| Formula | Functional | Remark | Formation energy ΔEf with respect to gaseous PH₃ and H₂ [eV] |
|---|---|---|---|
| P2 on Ru(101̄5) | RPBE//rev-vdW-DF2 | the same calculation in rev-vdW-DF2 missed its lab check; some starts fell apart, so it may be short-lived | -3.23 |